First-principles data

With PET-OMAD-S (machine-learned potential), we obtain for MgAl2S2Se2 in I4_1md, no. 109 ((001) in-plane biaxial strain of +3.6%) a V/N of 20.7 Å3/atom.